DFT results

- In3AlP4 (R3m), +2.25% shear strain between [11-20] and [0001]: GFN1-xTB (tight binding) E_strain 0.951 meV atom⁻¹, stress in shear 0.540 GPa
- Hf₂Zr₂CN₃ (No. 164): SevenNet-0 (machine-learned potential) formation energy -1.5 eV atom⁻¹
- TaNbAs₄ (No. 8), +3% strain applied along the [001] axis: r²SCAN E_strain 11.98 meV atom⁻¹, uniaxial normal stress (compression negative) 6.902 GPa
- ZrRuFeSn (No. 216), +2.4% strain applied along the [110] axis: MACE-MPA-0 (machine-learned potential) E_strain 6.498 meV atom⁻¹, uniaxial normal stress (compression negative) 5.331 GPa
- HgSiF6 (R-3), on the lattice of HgGeF6: HSE06 theoretical smallest valence-to-conduction band gap at the same k-point 5.482 eV
- tetraarsenic pentasulfide (No. 4): rVV10 formation energy -0.2 eV atom⁻¹
- MgCd₄SeTe₄ (No. 44): GGA-PBEsol harmonic average of the effective mass of holes over crystal directions 0.218 m₀, shear modulus (VRH average) 13.64 GPa, Young's modulus (Voigt–Reuss–Hill average) 36.92 GPa, Hill-averaged Poisson ratio 0.353, polycrystalline longitudinal sound velocity 3.338 km/s
- AgZnAsO₄ (No. 82), +1.5% equibiaxial strain in (001): GGA-PBEsol average volume per atom 15 Å³ per atom
- LuScCu₂O₂Se₂ (No. 99): MACE-MPA-0 (machine-learned potential) formation energy -1.9 eV atom⁻¹
- TaGe2 (P6222), at 10 GPa: r²SCAN+SOC D(E) averaged from about 0.2 eV below to about 0.2 eV above EF 0.338 states/eV per atom
- Ni₃PtSi₈ (No. 221): PET-OMAD-S (machine-learned potential) transverse elastic wave velocity in the polycrystal 2.463 km/s, Debye temperature ΘD from the average sound velocity 345.4 K
- LiTiPtIn (F-43m): GGA-PBEsol static εr 30